First-principles data

double perovskite Ca3TeO6 by DFT-HSE06 → net magnetization 0.0 μB per atom
SbSeI in Pnma by rev-vdW-DF2 → net magnetization 0.0 μB per atom
HfTiC2 in R-3m by DFT-r2SCAN → net magnetization 0.0 μB per atom
Sc2GeTe4 in R-3m by r²SCAN+rVV10 → net magnetization 0.0 μB per atom
gadolinium aluminum oxide Gd3Al5O12 in Ia-3d by DFT-r2SCAN (remark: the magnetic order is undecided) → net magnetization 0.0 μB per atom
KCdGeAs2 in P-1 by r²SCAN+rVV10 → net magnetization 0.0 μB per atom
PrAgSb2 in P4/nmm by DFT-r2SCAN (remark: 4f moments left out) → net magnetization 0.0 μB per atom
Li3Cd2In3 in Immm by DFT-r2SCAN → net magnetization 0.0 μB per atom
TbCoGa5 in P4/mmm by DFT-r2SCAN (remark: 4f moments left out) → net magnetization 0.0 μB per atom
Mg4TeSe2S in P-4m2 by r²SCANh → net magnetization 0.0 μB per atom
InSbSe3 in Pnma by HSE06+D3 → net magnetization 0.0 μB per atom
alpha-Na2PtO3 by DFT-r2SCAN → net magnetization 0.0 μB per atom
K3SbSe4 in R3c by r²SCAN+rVV10 → net magnetization 0.0 μB per atom
magnesium tantalum nitride MgTa2N3 in P63/mcm by DFT-r2SCAN → net magnetization 0.0 μB per atom
Tm-U-Ru compound Tm5URu6 in Immm by DFT-r2SCAN (remark: 4f moments left out) → net magnetization 0.0 μB per atom
TmBiO3 in R3c by DFT-r2SCAN (remark: 4f moments left out) → net magnetization 0.0 μB per atom
Mg3SeS2 in C2/c by r²SCANh → net magnetization 0.0 μB per atom
Li4BeCl6 in Cc by r²SCAN+rVV10 → net magnetization 0.0 μB per atom
sodium gallium sulfide NaGaS2 in I-42d by DFT-r2SCAN → net magnetization 0.0 μB per atom
lithium niobium oxide LiNb2O5 in P1 by r²SCANh → net magnetization 0.0 μB per atom
Ta3GeC in Cmcm by DFT-r2SCAN → net magnetization 0.0 μB per atom
trirutile MgSb2O6 by r²SCANh → net magnetization 0.0 μB per atom
calcium chromium oxide Ca3Cr2O7 in Cmc21 by r²SCAN+U → net magnetization 0.0 μB per atom
CaOs2Al10 in Cmcm by DFT-r2SCAN → net magnetization 0.0 μB per atom
Nb8Mo in Fmmm by r²SCAN+rVV10 → net magnetization 0.0 μB per atom
Li2Tl2GeTe4 in Ibam by r²SCAN+rVV10 → net magnetization 0.0 μB per atom
CaGd4ON4 in I4/m by DFT-r2SCAN → net magnetization 2.8 μB per atom
KAgGeF6 in P312 by r²SCAN+rVV10 → net magnetization 0.0 μB per atom
SrCo2B2 in I4/mmm by DFT-r2SCAN → net magnetization 0.0 μB per atom
strontium gallium selenide SrGa4Se7 in Pmn21 by r²SCAN+rVV10 → net magnetization 0.0 μB per atom
Zr6MnBi2 in P-62m by r²SCAN+rVV10 → net magnetization 0.0 μB per atom
LuCu2 in I4/mmm by DFT-r2SCAN → net magnetization 0.0 μB per atom